Simulation summary

With DFT-PBE, we obtain for intermetallic ErGa₂ [No. 191] a formation enthalpy of -0.61 eV per atom. Calculations on cesium silver fluoride (CsAgF₆) [No. 166] with DFT (r2SCAN) yield a formation enthalpy of -1.53 eV per atom.